Calculated properties

r²SCAN run on potassium hydrogen disulfate (KHS₂O₇) in P2₁/c finished: shear elastic modulus = 8.5 GPa, E-modulus = 21.9 GPa, Poisson ratio = 0.28, D_calc = 2.38 g/cm³, incompressibility K = 16.6 GPa, AU = 0.45
r²SCAN run on NiSi₃P₃ in P2₁ finished: unscreened plasma frequency = 1.88 eV, square root of the mean-square Fermi velocity = 2.53 ×10⁵ m/s, resistivity–mean free path product (ρλ) = 39.5 ×10⁻¹⁶ Ω m², ħω_p,min = 1.23 eV, ħω_p (max) = 2.47 eV, resistivity–mean free path product along the best axis = 26.4 ×10⁻¹⁶ Ω m²
r2SCAN+rVV10 run on C₉H₈S₃ in P2₁2₁2₁ finished: volume = 11.2 Å^3/atom
r²SCAN run on LaCo₃Sn₂ in P6₃/mmc finished: Sn 5s electron count per atom (filled states) = 1.4, occupied Sn 5s band center relative to the Fermi level = -7.98 eV, Sn 5p electron count per atom (filled states) = 3.0, occupied Sn 5p band center relative to the Fermi level = -3.07 eV